1. MgAgZnAl<sub>2</sub> intermetallic in I4mm: r2SCAN Im ε<sub>inter</sub> at ħω = 0.5 eV 92, Im ε<sub>inter</sub> at ħω = 0.75 eV 56, Im ε<sub>inter</sub> at ħω = 1 eV 20, Im ε<sub>inter</sub> at ħω = 1.25 eV 14, Im ε<sub>inter</sub> at ħω = 1.5 eV 14, Im ε<sub>inter</sub> at ħω = 2 eV 31
2. HfPtCuAl in F-43m: r2SCAN Im ε<sub>inter</sub> at ħω = 3 eV 15, Im ε<sub>inter</sub> at ħω = 5 eV 12
3. TcBe<sub>22</sub> intermetallic in Fd-3m: r2SCAN Im ε<sub>inter</sub> at ħω = 0.5 eV 54, Im ε<sub>inter</sub> at ħω = 0.75 eV 38, Im ε<sub>inter</sub> at ħω = 1 eV 28, Im ε<sub>inter</sub> at ħω = 1.25 eV 28, Im ε<sub>inter</sub> at ħω = 1.5 eV 25, Im ε<sub>inter</sub> at ħω = 2 eV 21
4. alpha-Zr in P63/mmc: r2SCAN Im ε<sub>inter</sub> at ħω = 0.5 eV 35, Im ε<sub>inter</sub> at ħω = 0.75 eV 62, Im ε<sub>inter</sub> at ħω = 1 eV 40, Im ε<sub>inter</sub> at ħω = 1.25 eV 41, Im ε<sub>inter</sub> at ħω = 1.5 eV 39, Im ε<sub>inter</sub> at ħω = 2 eV 29
5. MgRhIr2 in Imm2: r2SCAN Im ε<sub>inter</sub> at ħω = 3 eV 18, Im ε<sub>inter</sub> at ħω = 5 eV 6.0
6. EuCuSb (europium copper antimonide) in P6<sub>3</sub>/mmc: r2SCAN Im ε<sub>inter</sub> at ħω = 0.5 eV 18, Im ε<sub>inter</sub> at ħω = 0.75 eV 9.5, Im ε<sub>inter</sub> at ħω = 1 eV 5.7, Im ε<sub>inter</sub> at ħω = 1.25 eV 2.5, Im ε<sub>inter</sub> at ħω = 1.5 eV 2.5, Im ε<sub>inter</sub> at ħω = 2 eV 16
7. PrGa<sub>6</sub> intermetallic in P4/nbm: r2SCAN Im ε<sub>inter</sub> at ħω = 3 eV 25, Im ε<sub>inter</sub> at ħω = 5 eV 5.8
8. BaMg<sub>2</sub>Ag<sub>2</sub>Sn<sub>2</sub> intermetallic in R-3m: r2SCAN Im ε<sub>inter</sub> at ħω = 0.5 eV 4.7, Im ε<sub>inter</sub> at ħω = 0.75 eV 5.8, Im ε<sub>inter</sub> at ħω = 1 eV 8.8, Im ε<sub>inter</sub> at ħω = 1.25 eV 12, Im ε<sub>inter</sub> at ħω = 1.5 eV 16, Im ε<sub>inter</sub> at ħω = 2 eV 16